[DD-PBE0 on HSE06 geometries] diamond cubic Si (space group Fd-3m), Re on a lattice site, charge 0, spin 1/2, about D2d symmetry, nucleus: Re with 4 Si at 2.37 Å, part of the defect and with the most spin (remark: a mean over unlike nuclei or directions): net spin within the atom's Voronoi cell = 0.751 electrons